{"compound": "carbon-doped oxide (SiCOH) with one CH3 for every three Si (amorphous Si₃₀C₁₀O₅₅H₃₀ model)", "system": "one NO molecule, most stable site in a single supercell, center 2.81 Å from the nearest unperturbed host atom, shortest guest–host distance d(O–H) = 2.53 Å, static", "method": "r2SCAN+rVV10", "remark": "the glass is a bond-switching model; the search can miss sites where the gas takes an electron or reacts", "net Bader charge on the molecule [e]": -0.02, "proportion of the isolated molecule's spin that remains localised on it": 0.99, "length of the intramolecular bond (r_intra) [angstrom]": 1.166, "maximum displacement d_max of any glass atom [angstrom]": 0.17, "E_strain (glass) [eV]": 0.01}
{"compound": "amorphous Si-O-C network in which 9% of the atoms are C and none are H (model stoichiometry Si₄₂C₁₀O₆₄)", "system": "one NH3 molecule, diffusion-path bottleneck for a single cell, surrounding ring of 9 Si, 2 C and 7 O, nearest atom of the undisturbed glass 1.57 Å from the centre, closest gas–glass pair H–O at 1.70 Å, evaluated at the transition state", "method": "r2SCAN+rVV10", "remark": "the glass is a bond-switching model; for the intact gas, which may also react with the glass", "net Bader charge on the molecule [e]": 0.03, "max. bond length (molecule) [angstrom]": 1.023, "maximum displacement d_max of any glass atom [angstrom]": 0.89, "E_strain (glass) [eV]": 2.52}
{"compound": "amorphous SiCN:H with a hydrogen content of 39 at.% (simulation cell Si₃₆N₂₂C₂₈H₅₄)", "system": "one NH3 molecule, static, min.-energy site, 1 cell, d(center–nearest atom) = 2.51 Å in pristine glass, min. contact d(H···H) = 2.26 Å", "method": "r2SCAN+rVV10", "remark": "the glass is a bond-switching model", "net Bader charge on the molecule [e]": 0.01, "max. bond length (molecule) [angstrom]": 1.022, "maximum displacement d_max of any glass atom [angstrom]": 0.23, "E_strain (glass) [eV]": 0.03}
{"compound": "amorphous hydrogenated silicon nitride (SiN:H) with 20 atomic percent hydrogen (simulation cell Si₄₄N₆₂H₂₆)", "system": "one NO molecule, at the top of the barrier in one periodic cell's bottleneck, closest contact 2.03 Å between O of the gas and H of the glass, opening centred 1.8 Å from the nearest atom of the undisturbed structure", "method": "r2SCAN+rVV10", "remark": "the glass is a bond-switching model; bonds of the glass change; the search can miss sites where the gas takes an electron or reacts; for the intact gas, which may also react with the glass; the gas reacts beyond the saddle", "net Bader charge on the molecule [e]": -0.21, "proportion of the isolated molecule's spin that remains localised on it": 0.90, "length of the intramolecular bond (r_intra) [angstrom]": 1.177, "maximum displacement d_max of any glass atom [angstrom]": 0.70, "E_strain (glass) [eV]": 1.12}
{"compound": "amorphous SiCN:H with a hydrogen content of 21 at.% (simulation cell Si₄₆N₃₂C₂₆H₂₈)", "system": "one triplet O2 molecule, transition state at the bottleneck of one simulation cell, in a ring of 9 Si, 4 C and 5 N atoms, centered 1.37 Å from the nearest atom of the unperturbed glass, shortest contact O–H 1.74 Å", "method": "r2SCAN+rVV10", "remark": "the glass is a bond-switching model; the search can miss sites where the gas takes an electron or reacts; for the intact gas, which may also react with the glass; another electronic state may be lower", "net Bader charge on the molecule [e]": -0.19, "proportion of the isolated molecule's spin that remains localised on it": 0.89, "length of the intramolecular bond (r_intra) [angstrom]": 1.238, "maximum displacement d_max of any glass atom [angstrom]": 0.90, "E_strain (glass) [eV]": 0.70}
{"compound": "amorphous phase of TiO₂", "system": "one H2 molecule, most stable site in a single supercell, center 2.45 Å from the nearest unperturbed host atom, shortest guest–host distance d(H–O) = 2.14 Å, static", "method": "r2SCAN+rVV10", "remark": "a learned potential made the glass", "net Bader charge on the molecule [e]": 0.00, "length of the intramolecular bond (r_intra) [angstrom]": 0.746, "maximum displacement d_max of any glass atom [angstrom]": 0.08, "E_strain (glass) [eV]": 0.05}
{"compound": "densified glassy SiO₂", "system": "one Cl2 molecule, most stable site in a single supercell, center 2.48 Å from the nearest unperturbed host atom, shortest guest–host distance d(Cl–O) = 2.61 Å, static", "method": "r2SCAN+rVV10", "remark": "the glass is a bond-switching model; for the intact gas, which may also react with the glass", "net Bader charge on the molecule [e]": -0.02, "length of the intramolecular bond (r_intra) [angstrom]": 1.969, "maximum displacement d_max of any glass atom [angstrom]": 0.38, "E_strain (glass) [eV]": 0.31}
{"compound": "fluorosilicate glass (SiOF) with 7% F (modelled as Si36F8O68)", "system": "one Cl2 molecule, at one cell's bottleneck, in a ring of 11 Si and 11 O atoms, centred 2.14 Å from the nearest atom of the undisturbed glass, closest contact Cl to O 2.73 Å, at the transition state", "method": "r2SCAN+rVV10", "remark": "the glass is a bond-switching model", "net Bader charge on the molecule [e]": 0.02, "length of the intramolecular bond (r_intra) [angstrom]": 1.972, "maximum displacement d_max of any glass atom [angstrom]": 2.07, "E_strain (glass) [eV]": 1.09, "residual deformation energy of the host after guest removal [eV]": 0.31}
{"compound": "amorphous SiO₂ containing one OH for every six silicon atoms (simulated as Si₃₆O₇₅H₆)", "system": "one H2O molecule, most stable site in a single supercell, center 1.99 Å from the nearest unperturbed host atom, shortest guest–host distance d(O–H) = 1.74 Å, static", "method": "r2SCAN+rVV10", "remark": "the glass is a bond-switching model", "net Bader charge on the molecule [e]": 0.01, "max. bond length (molecule) [angstrom]": 0.978, "maximum displacement d_max of any glass atom [angstrom]": 0.42, "E_strain (glass) [eV]": 0.21}
{"compound": "Si₂₇C₁₈O₄₅H₅₄ model of porous organosilicate glass (SiCOH) with two methyls for every three silicon atoms", "system": "one CH4 molecule, static, min.-energy site, 1 cell, d(center–nearest atom) = 2.91 Å in pristine glass, min. contact d(H···H) = 2.51 Å", "method": "r2SCAN+rVV10", "remark": "the glass is a bond-switching model", "net Bader charge on the molecule [e]": 0.00, "max. bond length (molecule) [angstrom]": 1.092, "maximum displacement d_max of any glass atom [angstrom]": 0.13, "E_strain (glass) [eV]": 0.01}
{"compound": "amorphous organosilicate dielectric (SiCOH) containing one -CH3 group per silicon atom (simulated as Si₂₂C₂₂O₃₃H₆₆)", "system": "one NH3 molecule, bottleneck of one cell, centre to nearest atom in the undisturbed glass: 2.1 Å, closest contact: H–H 2.14 Å, transition state", "method": "r2SCAN+rVV10", "remark": "the glass is a bond-switching model; the gas only turns or shifts at the saddle; one of the path's saddles is unconfirmed, so the barrier may be too low; a lower path may be missing", "net Bader charge on the molecule [e]": 0.02, "max. bond length (molecule) [angstrom]": 1.019, "maximum displacement d_max of any glass atom [angstrom]": 1.80, "E_strain (glass) [eV]": 0.28}
{"compound": "H-containing amorphous SiOCN (11 at.% H, simulated as Si₄₀O₄₀N₁₈C₁₀H₁₄)", "system": "one Cl2 molecule, most stable site in a single supercell, center 3.25 Å from the nearest unperturbed host atom, shortest guest–host distance d(Cl–H) = 2.90 Å, static", "method": "r2SCAN+rVV10", "remark": "the glass is a bond-switching model; for the intact gas, which may also react with the glass", "net Bader charge on the molecule [e]": 0.01, "length of the intramolecular bond (r_intra) [angstrom]": 1.978, "maximum displacement d_max of any glass atom [angstrom]": 0.06, "E_strain (glass) [eV]": 0.01}